Simulation summary

[PET-OMAD-S (machine-learned potential)] AsClGa2 (100) surface in Pmn2_1, #31, slab thickness = 6.0 Å: surface energy γ = 0.3 J m⁻²
[PBE] HfMoN2 (11-20) surface in P-6m2, #187, slab thickness = 6.0 Å: surface energy γ = 1.5 J m⁻²
[PBEsol] strontium bromide (100) surface in Pnma, #62, slab thickness = 17.3 Å (remark: doubtful: it includes the strain energy of another functional's geometry): surface energy γ = 0.2 J m⁻²
[PBEsol] Br4Cd3F2 (100) surface in I4/mmm, #139, slab thickness = 7.9 Å: surface energy γ = 0.1 J m⁻²